HSE06 gives the KNaTl₂O₂ (010) surface (Cm, #8) (film thickness 7.1 Å) an average nearest-neighbor distance of 2.310 Å, a film thickness (nucleus to nucleus) of 5.966 Å and a minimum atomic pair distance r_min of 2.207 Å.